Computed values

- wurtzite AlN [P63mc], Ge on N's site, net spin 2 μB at charge +3 and 3 μB at charge +2: DFT-r2SCAN (remark: one charge is never the lowest (negative U); a lower electronic state was found; such values missed their lab check) relaxation energy (charge +3, from the geometry of charge +2) 0.76 eV, Huang Rhys factor (charge +3, from the geometry of charge +2) 18, effective phonon energy (charge +3, along the +3/+2 configuration coordinate) 34 meV, relaxation energy (charge +2, from the geometry of charge +3) 2.58 eV, Huang Rhys factor (charge +2, from the geometry of charge +3) 51, effective phonon energy (charge +2, along the +3/+2 configuration coordinate) 49 meV
- H-covered Si(111) (one H on each first-layer Si) after incorporating 2.6 HCl units per nm² of surface, recoil ejection of SiCl3 from the surface, COM kick to SiCl₃ along the outward normal, E_recoil = 4.052 eV, 1 Si-Si bond to slab, group's Si at depth 0.82 Å from topmost atom, A_cell = 1.15 nm², T = 0 K, one run: r2SCAN molecular dynamics largest displacement in the slab (as the SiCl3 comes clear) 0.42 Å
- Si–O bond cleavage in Si(OH)₃-OSiH₃ (a cluster model of SiO₂) by F⁻ in aqueous solution, explicit solvation by 4 further H2O, 1 mol dm⁻³ etchant, by an associative mechanism: LC-ωPBE-D3(BJ)/SMD//B3LYP-D4 (remark: this method missed its lab check) Gibbs energy barrier at 25 °C (largest rise from the reactants or any minimum reached first) 65.7 kJ/mol, log10 of the Eyring rate per bond in s⁻¹ (25 °C, 1 mol/L of etchant) 1.3
- amorphous InGaZnO4 (cooled at 270 K/ps), O atom (bonded to 2 Ga and 1 Zn; 2.79 Å from the defect) at interstitial H (charge -1; as H on metal; nearest metals Ga at 1.6 Å, Ga at 2.3 Å, In at 2.5 Å, Ga at 3.0 Å and Ga at 3.2 Å): DFT-r2SCAN (remark: not checked against measurements; a learned potential made the glass; usually not the lowest form at this charge; without the cell's charged background, about 0.2 eV higher per unit of positive charge; with the core hole its sign may differ) initial-state O 1s binding-energy shift (relative to its element's mean in the defect-free film) -0.01 eV, initial-state O 1s binding-energy shift (relative to the same atom without the defect) -0.12 eV
- gas-phase reaction Ru(EtCp)(dmpd) + Si(NH2)4 → Ru(NHSi(NH2)3)(dmpd) + EtCpH, second reactant: a molecular model of an amino group; surface modeled: silicon nitride; EtCpH: 1-ethylcyclopentadiene, dmpd: 2,4-dimethylpentadienyl: PBE0-D3(BJ)//ωB97X-D3(BJ) (remark: not checked against measurements; the saddle lies below the separated products; another of the model's groups binds in the highest saddle, which may lie too low) activation enthalpy at 298 K (from separated reactants, singlet path) 140.6 kJ/mol
- V_O defect in amorphous In-Zn oxide, In/Zn = 1/5, structure 1, 150 atoms per cell: DFT-r2SCAN (remark: a learned potential made the glass; not checked against measurements; corrected for the glass's own relaxation) long-range migration barrier from the deepest site (charge +2) 1.07 eV
- gaseous TeBr4, name: tellurium tetrabromide: ωB97X-D3(BJ) shortest Te-Br distance (center to ligand) 2.432 Å, longest Te-Br distance (center to ligand) 2.584 Å, smallest Br-Te-Br angle 89 degrees, largest Br-Te-Br angle 177 degrees
- Nb₂N (diniobium nitride) [P3̄1m], V_N–H complex, lowest in energy of the symmetry-distinct N sites: DFT-r2SCAN (remark: not checked against measurements) log10 of the vacancies per host atom needed to trap half of the H (100 °C) -8.8, log10 of the vacancies per host atom needed to trap half of the H (400 °C) -5.1, log10 of the vacancies per host atom needed to trap half of the H (800 °C) -3.4
- a Si dangling bond (backed by three C) near the interface of SiO2 on the polar faces of 4H-SiC (model 3), 0.6 Å into the 4H-SiC from interface 1, the Si face, (0001), of 4H-SiC against SiO2, total charge +1, reaction: Si-H + H in a bond of the channel → bare Si + H2: HISS (remark: one path at one site in one model; the same calculation in HSE06 missed its lab check) energy of the initial state relative to the neutral dangling bond alone, H2 in the gas and a hole at the valence edge of 4H-SiC -2.12 eV, energy of the transition state relative to the neutral dangling bond alone, H2 in the gas and a hole at the valence edge of 4H-SiC -0.84 eV, energy of the final state relative to the neutral dangling bond alone, H2 in the gas and a hole at the valence edge of 4H-SiC -1.96 eV
- Si atom adsorbed on the Cu(111) surface: RPBE//rev-vdW-DF2 (remark: the same calculation in rev-vdW-DF2 missed its lab check) formation energy (against SiH4(g) and H2(g)) 0.68 eV
- near-interface V_O, a-Al₂O₃ on bixbyite In₂O₃(001), 1.9 Å into the amorphous Al2O3 from interface 2, total charge +1, reaction: H in the O vacancy → the vacancy + H on a nearby anion: DFT-r2SCAN (remark: one path at one site in one model; not checked against measurements) forward barrier 2.18 eV
- C on B's site beside C on N's site in free-standing monolayer h-BN: r2SCAN+rVV10 (remark: such values missed their lab check) transition level above valence band (+1/0) -0.35 eV, transition level relative to the vacuum level (+1/0) -6.39 eV